Compound & Symmetry & Case & Functional & Remark & Result & experiment \\
\hline
Ge7S2Se2Te3 & Cm & Ga substituting for Ge (site 6 of 7), 1 in 28 & r2SCAN meta-GGA & - & substitution energy -0.10 eV & - \\
SrCuO2 & Cmcm & - & r2SCAN meta-GGA & - & volume 14.2 Å³ per atom & - \\
CrPt2Pd & No. 123 & substitutional Co on the Cr site, 1 in every 8 substituted & SevenNet-0 (machine-learned potential) & - & substitution energy 0.59 eV & - \\
TaAl & No. 194 & neutral Ta on the Al site, 36-atom host supercell & HSE06 hybrid DFT & - & density of states within about 0.4 eV of the Fermi level 0.367 states/eV per atom & - \\
eta-Fe5Si3 & - & - & DFT (PBEsol) & - & density of states within about 0.4 eV of the Fermi level 0.902 states/eV per atom; spin polarisation near the Fermi level -31.89 %; largest spin moment on one atom 1.695 μB & ordered moment 1.05 μB (Mn5Si3 type, for Fe, one of two inequivalent Fe sites) \\
TiCrC2 & No. 194 & neutral Cr vacancy defect, 32-atom host supercell, chemical potentials taken from the elemental phases & DFT-LDA & doubtful: it includes the strain energy of another functional's geometry & formation energy 5.29 eV & - \\
CaCuAs & P31m & Cd substituting for Cu, 1 in 9 & mBEEF & - & calculated gap between filled and empty levels 0.000 eV & - \\
Ti2WCo3AlGe2 & Pm & - & r2SCAN meta-GGA & doubtful & volume 13.5 Å³ per atom & - \\
CsAsH & No. 12 & - & r2SCAN+D3(BJ)+SOC & doubtful: it includes the strain energy of another functional's geometry & formation energy -0.42 eV per atom & - \\
CaMg8Cu4 & C2/m & - & r2SCAN meta-GGA & - & lattice constant a 10.94 Å; lattice constant b 9.535 Å; lattice constant c 5.355 Å & - \\
Sc3Au2Al3Zn & No. 8 & - & BLYP & doubtful: it includes the strain energy of another functional's geometry & energy of mixing from Sc3Au2Zn4 and Sc3Au2Al4 in the C2/m structure -14.56 meV/atom & - \\
BaMgGa4 & P6/mmm & - & MACE-MPA-0 (machine-learned potential) & - & formation energy -0.36 eV per atom & - \\